When SnSiO4 in Pmma is calculated with LAK, the mean electron mass is 0.53 electron masses.
When In2Ga3AsN6 in P3m1 is calculated with PET-OMAD-S (machine-learned potential), the bulk modulus is 142 GPa.
We ran DFT (r2SCAN) on Ru8CuAl7 in I4/mmm (+0.5% biaxial strain parallel to (001)) and found that its volume is 13 Å³ per atom.
We ran DFT (r2SCAN) on IrCu2Al in R3m and found that its volume is 13 Å³ per atom.
We ran DFT (PBE) on simple cubic Ge in Pm-3m and found that its bulk modulus is 68 GPa. In the lab, Ge (Fd-3m) shows a bulk modulus of 76.8 GPa.
When Sr2BiNbSe6 in P4/mmm is calculated with DFT (PBEsol) (remark: doubtful: it includes the strain energy of another functional's geometry), the energy of formation is -0.8 eV per atom.
When InAl5N6 in Cm is calculated with HSE06@PBE, the calculated smallest direct gap is 3.924 eV.
When Sr2CoAg in P4/mmm is calculated with PET-OMat-S (machine-learned potential), the shear modulus (Hill average) is 14.74 GPa, the Young's modulus (Hill average) is 37.34 GPa, the elastic constant C11 is 47.02 GPa, the elastic constant C12 is 12.89 GPa, the elastic constant C13 is 18.65 GPa and the elastic constant C33 is 45.92 GPa.